DFT results

Q: What does PET-OMat-S (machine-learned potential) give for TaNb3 (P4/mmm)?
A: The ΔEf is 0.0 eV/atom.